Crystal, Space group, Case, Method, Remark, Result
ordered In₀.₅Ga₁.₅NSb, Cm, -, r2SCAN, -, calculated E_gap 0.00 eV
ordered Nb₂In₀.₅Ga₀.₅C, P-6m2, "neutral point defect V_In, cell size N_atoms = 32", HSE06, -, electronic DOS in a window of about ±0.4 eV centered on the Fermi energy 0.361 states/eV per atom
Ti₂CoIrAs₂, P-4m2, -, HSE06, -, calculated E_gap 1.45 eV
Y₃Ag₃Al₇Ge, P1, distant dopant pair, r²SCAN+SOC, doubtful: it includes the strain energy of another functional's geometry, pair binding energy (negative = bound) 0.079 eV
Sr₂Pt₂Sn, C2/c, -, r2SCAN, -, "unit-cell parameter a 10.18 Å; unit-cell parameter b 5.982 Å; c-axis lattice parameter 8.443 Å; ρ 9.063 g cm⁻³; avg. NN distance r_NN 2.910 Å; ∠(a, c) of the conventional cell 102.7 deg"
VPd₁₁, Cmmm, "(010) surface plane, t_film = 17.4 Å", r2SCAN, -, WF 4.94 eV
Pt₃Ag₂, -, "film, in (0001) orientation,, approximately 12 Å thick, with Cu on the outermost Pt sites", PBEsol, -, avg. NN distance r_NN 2.669 Å; thickness d from the bottommost to the topmost atom 8.976 Å; distance from a substituent to the closest unsubstituted atom of the slab 2.648 Å
Sr₃Mg₂In₉, C2/m, "neutral point defect V_Mg, vs. pure elements, 28 atoms/cell", r2SCAN, -, ΔE_f 0.40 eV
TaRuGe, P-6m2, "(11-20) surface plane, t_film = 8.5 Å", GAM, -, electronic DOS in a window of about ±0.2 eV centered on the Fermi energy 1.033 states/eV per atom
Zr8C4O3, C2/m, "neutral O vacancy (site 1 of 2), 30-atom cell, from the pure elements", PBEsol, -, ΔE_f 5.08 eV
MnCo₃B₂, Fmm2, "(110) surface plane, t_film = 3.6 Å", HSE06, doubtful, WF 3.99 eV
CsCuBr₃ (cesium tribromocuprate(II)), I4/mmm, "(100) surface plane, t_film = 14.6 Å", LDA, -, surface formation energy 0.32 J m-2